First-principles data

According to LDA, AlGa3BN5 in R3m, #160 has a calculated energy band gap of 2.60 eV.
At the r²SCAN level, Ta3NbMo2 in P4/mmm shows a calculated energy band gap of 0.00 eV.